First-principles data

According to HSEsol, Au₂PtPdCa₄P₄ (space group Imm2) has an enthalpy of mixing ΔH_mix from the P6̄m2 end members Ca₂PdAuP₂ and Ca₂PtAuP₂ of -2.085 meV per atom.